Calculated properties

Crystal  System  Functional  Remark  Result
Si$_2$H$_6$* → SiH$_3$SiH$_2$* + H* on Ru(0001) already carrying 11.8 × 10¹⁴ F adatoms/cm²  1.02 nm² of surface per periodic cell  harmonic transition-state theory on optB88-vdW//rev-vdW-DF2  the same calculation in rev-vdW-DF2 missed its lab check on clean surfaces' barriers; it may split as it lands; the barrier may be too high, as the path starts above the reactants' lowest state; an earlier saddle may be higher  log10 of the forward rate constant in s⁻¹ (200 °C) 6.0; log10 of the forward rate constant in s⁻¹ (300 °C) 7.4; log10 of the forward rate constant in s⁻¹ (400 °C) 8.4
gaseous SF2  name: sulfur difluoride  G0W0@ωB97X-D3(BJ)//ωB97X-D3(BJ)  -  binding energy of occupied level 7 (counted from the highest, with levels of like energy grouped) 19.4 eV
the gas-phase ligand exchange GeCl4 + SiF4 → GeCl3F + SiClF3  -  transition-state theory with Eckart tunneling on r²SCAN-D4//ωB97X-D3(BJ)  not checked against measurements  log10 of the rate constant in cm³ molecule⁻¹ s⁻¹ (100 °C, high-pressure limit) -36.6; log10 of the rate constant in cm³ molecule⁻¹ s⁻¹ (200 °C, high-pressure limit) -31.8; log10 of the rate constant in cm³ molecule⁻¹ s⁻¹ (300 °C, high-pressure limit) -28.7; log10 of the rate constant in cm³ molecule⁻¹ s⁻¹ (400 °C, high-pressure limit) -26.4
substitutional potassium at the Σ7 (321)[$\bar{1}$11] symmetric tilt grain boundary of fcc Au  one K per 0.32 nm² of grain boundary, 0 K tensile test along the boundary normal without Poisson contraction, 44-site bicrystal, smallest width 5.1 Å, boundary separation 12 Å, strain referenced to the pristine bicrystal length, tensile positive  RPBE  not fully relaxed  normal stress (at 21.75% strain) 3.2 GPa; normal stress (at 22.5% strain) 3.2 GPa; normal stress (at 24% strain) 3.0 GPa; normal stress (at 27% strain) 2.9 GPa; normal stress (at 30% strain) 3.1 GPa
free-standing ZrO$_2$ slab (parent phase: non-polar orthorhombic Pbcn, orientation: (010), cation layers: 6)  Miller indices referred to a 5.0 × 5.6 × 5.2 Å cell, 1 H$_2$O adsorbed per 26 Å² surface cell on each side  r²SCAN+rVV10  not checked against measurements; the Pbcn crystal isn't quite a minimum; it may have no barrier to the lower form; sensitive to the arrangement of H; only metastable  magnitude of the difference between its faces' vacuum levels 0.01 eV
a shorted capacitor of polar (Pca21) Hf0.5Zr0.5O2 (001) between Mo(110) electrodes  8 cation planes thick, ordered alloy, bcc Mo strained to fit the film, abrupt single-domain model, polarization counted from cubic fluorite, with 1/2 O added and 1/2 H added for each outermost cation at its top interface, at the bottom electrode  PBEsol on r²SCAN+rVV10 geometries  the same calculation in r2SCAN+rVV10 missed its lab check; includes any change in the interface's bonding  change in the electron barrier on polarization switching (pointing away from the electrode minus toward it) 0.07 eV
ZrO$_2$:C in the monoclinic P21/c phase, C on 3.12% of the anion sublattice, compensating V_O on 3.12% of sites  fully relaxed Zr$_{32}$C$_2$O$_{60}$ supercell  GGA-PBEsol  not checked against measurements  shortest edge of the pseudocubic cell 5.152 Å; middle edge of the pseudocubic cell 5.205 Å; longest edge of the pseudocubic cell 5.324 Å
bare TiN (100) substrate  surface Ti atom (bonded to 5 N, and to Se of the adsorbate; 0.1 Å below the adsorbate-free surface's top heavy atom) beside intact adsorbed H2Se, areal coverage of 0.86 per square nanometer  PBEsol ΔSCF on r²SCAN+rVV10 geometries  its lab check passed, but had no case like this  core-level Ti 2p3/2 binding-energy shift (relative to the substrate's own line) 0.04 eV
(2×1)-reconstructed Si(001) slab with the remaining surface sites capped by H atoms  reaction GeCl3* + H* → GeCl2* + HCl(g) (elimination from an adsorbed fragment; the group's Cl leaves with the other site's H) at neighbouring atoms of two dimers in one row (Ge-GeCl3 and Ge-H), calculated in a cell of 2.36 square nanometers  HSE06-D3(BJ)//r²SCAN+rVV10  its k-points omit Γ, so the gap may be too wide; the path's product lies well above the lowest  calculated gap of the thin slab with its surface states (after the step, with any gaseous product gone) 0.91 eV; highest occupied level of the slab (after the step, with any gaseous product gone, relative to vacuum) -5.55 eV; lowest unoccupied level of the slab (after the step, with any gaseous product gone, relative to vacuum) -4.64 eV
amorphous In-Ga-Zn oxide (In:Ga:Zn = 1:1:4)  O atom (bonded to 2 In and 2 Zn; 3.78 Å from the defect) at interstitial H (charge +1; as a hydroxyl; nearest metals Zn at 2.4 Å, Zn at 2.4 Å, Zn at 2.5 Å, Zn at 2.7 Å and In at 2.7 Å)  r²SCAN  such values missed their lab check; a learned potential made the glass  quadrupole coupling C_Q of ¹⁷O -2.90 MHz; field-gradient asymmetry η 0.33
adsorbate-free GaP(110)  etch step (*P)2(*PBr)GaBr → the surface without it + GaBr(g) (GaBr leaving; once the site has reacted with 1 Br2), simulation cell with a 1.25 nm² cross-section parallel to the surface  HSE06-D3(BJ)//r²SCAN+rVV10  not checked against measurements  reaction energy (to the separated products) 3.38 eV; desorption energy of the gaseous product 1.43 eV
amorphous gallium-zinc oxide (2:1 Ga:Zn)  O atom (bonded to 2 Ga and 1 Zn; 2.56 Å from the defect) at interstitial H (charge +1; as a hydroxyl; nearest metals Ga at 2.5 Å, Ga at 2.6 Å, Ga at 2.7 Å, Zn at 2.9 Å and Ga at 2.9 Å)  r²SCAN  such values missed their lab check; a learned potential made the glass; includes a lasting rearrangement of the glass  quadrupole coupling C_Q of ¹⁷O 5.14 MHz; field-gradient asymmetry η 0.81